Calculations on gaseous Sn(MeCp)2 (name: bis(methylcyclopentadienyl)tin) with ωB97X-D3(BJ) yield a Hirshfeld atomic charge of Sn of 0.38 e and a Hirshfeld charge on each methylcyclopentadienyl ligand of -0.19 e.